Simulation summary

Mg2BiSbO6 (R3); r²SCAN; main component Vzz of the EFG tensor at Bi: 15.5 ×10²¹ V/m²; Bi-site field-gradient asymmetry parameter: 0.00; abs(CQ) for Bi: 158 MHz; max. NQR freq. (Bi): 26.4 MHz; main component Vzz of the EFG tensor at Sb: 1.89 ×10²¹ V/m²; Sb-site field-gradient asymmetry parameter: 0.00